At the r2SCAN+U+rVV10 level, Tl2CuCrBr6 [No. 225] shows an energy above the hull (EAH) of 39 meV per atom, a ρ of 6.23 g/cc and a DFT+SOC formation energy of -0.781 eV/atom.
At the r2SCAN level, Cs2NpW3O12 [No. 166] shows an energy above the hull (EAH) of 39 meV per atom, a crystal binding energy relative to isolated atoms of 6.12 eV/atom, a ρ of 6.98 g/cc and a DFT+SOC formation energy of -2.578 eV/atom.